Computed values

compound, symmetry, system, theory, vacuum work function [eV], measured
nevskite (BiSe), P-3m1, (0001) surface, r2SCAN+rVV10, 4.90, -
Sc5Co2, C2/c, "(111) surface, no spin", DFT (r2SCAN), 2.92, -
Hf4AlC2, "Cmcm, No. 63", (130) surface plane, DFT (r2SCAN), 3.93, -
PaRhAl5, P4/mmm, (101) surface, DFT (r2SCAN), 3.48, -
Ta4Ru, R-3m, (11-20) surface, DFT (r2SCAN), 4.66, -
Zr2Fe3Si, P63/mmc, (0001) surface, DFT (r2SCAN), 3.55, -
Zr3O, "R-3c, No. 167", (11-26) surface plane, DFT (PBEsol), 3.29, -
Ag4Se5S, "Pmmn, No. 59", (201) surface plane, DFT (r2SCAN), 5.47, -
Sc2InAl, "P4/mmm, No. 123", (110) surface plane, DFT (r2SCAN), 3.76, -
MgAg6Sn, "Pmm2, No. 25", (100) surface plane, DFT (r2SCAN), 4.35, -
Sc2Hf3N4, "C2/m, No. 12", (31-2) surface plane, DFT (r2SCAN), 2.81, -
LiY3Te4, "R-3m, No. 166", (0001) surface plane, r2SCAN+rVV10, 3.02, -
TiN, -, (100) surface plane, r2SCAN+rVV10, 2.81, TiN (Fm-3m): work function = 3.74 eV (approximate value)
Sc4N3, "R-3m, No. 166", (0001) surface plane, DFT (r2SCAN), 4.71, -
ZnAl2, P-3m1, (01-11) surface, DFT (r2SCAN), 4.05, -
Ti4Mn3Pt, "Pmmm, No. 47", (112) surface plane, DFT (r2SCAN), 4.34, -
YRu2O6, "P-31m, No. 162", (10-11) surface plane, DFT (r2SCAN), 5.44, -
Na8Cd, I4/mmm, (210) surface, r2SCAN+rVV10, 2.70, -
Ta2Fe3Ge, R-3m, (02-21) surface, DFT (r2SCAN), 4.40, -
CaCuGa4, "Cmcm, No. 63", (112) surface plane, DFT (r2SCAN), 4.01, -
ScZr2Ga2, "P4/mbm, No. 127", (221) surface plane, DFT (r2SCAN), 3.86, -
Co2N, "Pnnm, No. 58", (211) surface plane, DFT (r2SCAN), 4.58, -
Pr2PdGa7, P-4m2, (112) surface, DFT (r2SCAN), 3.98, -
La3HgO2, "C2/m, No. 12", (001) surface plane, DFT (r2SCAN), 2.91, -
Mg3ZnGa3, "C2/m, No. 12", (010) surface plane, DFT (r2SCAN), 4.16, -
AgSnTe2, "P4/mmm, No. 123", (110) surface plane, r2SCAN+rVV10, 4.70, -
SrRhP, "P213, No. 198", (210) surface plane, DFT (r2SCAN), 3.19, -
Sc2GaP, Cmcm, (101) surface, DFT (r2SCAN), 3.97, -
Cu3As, Pm-3m, (110) surface, DFT (r2SCAN), 4.79, -
Pr3Rh7Pd2, "R-3m, No. 166", (10-14) surface plane, DFT (r2SCAN), 3.29, -
KEr4Ge4, "Pnma, No. 62", (110) surface plane, DFT (r2SCAN), 2.58, -
Ta2Nb3Mo2, "R-3m, No. 166", (11-20) surface plane, DFT (r2SCAN), 4.64, -